Compound  Case  Method  Remark  Mean C–Si distance over 3 neighbors of the defect C atom in a 64-site cell with one k-point [angstrom]  Length of the F–Si bond at the defect center in a supercell of 64 lattice sites with single-k-point sampling [angstrom]
diamond cubic Si  fluorine–carbon complex (F<sub>i</sub>–C<sub>i</sub>), Cs-symmetric defect, net charge -1  HSE06 at r2SCAN's lattice  further local modes may be missing  1.787  1.660